First-principles data

β-silicon nitride, carbon substitutional on silicon neighboring a germanium substitutional on silicon (C_Si–Ge_Si), N↑ − N↓ equivalent to 0 μB at q = 0 and 1 μB at q = -1, higher-lying local minimum at q = 0 by r²SCAN => mass-weighted displacement ΔQ between the charge states (0/-1) 3.32 amu^½ Å, largest displacement of an atom between the charge states (0/-1) 0.49 Å
aqueous cleavage of the Si-O bond of Si(C(CH3)3)(CH3)2-OSiH3 (a cluster model of a silylated oxide or low-k film) by H3PO4, with 3 extra water molecules treated explicitly, 1 mol L⁻¹ etchant, direct pathway involving no adduct by PBE0-D3(BJ)/SMD//B3LYP-D4 (remark: this method missed its lab check) => Gibbs energy barrier at 25 °C (largest rise from the reactants or any minimum reached first) 134.0 kJ/mol, log10 of the Eyring rate per bond in s⁻¹ (25 °C, 1 mol/L of etchant) -10.7
gaseous VO2F, name: fluorodioxovanadium by binary-encounter-Bethe (BEB) theory on G0W0 levels//ωB97X-D3(BJ) (remark: not checked against measurements) => total electron-impact ionization cross section at 200 eV 6.76 Å², total electron-impact ionization cross section at 500 eV 4.40 Å², total electron-impact ionization cross section at 1000 eV 2.78 Å²
clean InP(110), reaction Bi (adatom) + P (top layer) → Bi (top layer) + P (adatom) (an adatom's exchange into the top layer), 1.47 nm² cell by r²SCAN+rVV10 => zero-point correction to the activation barrier -0.03 eV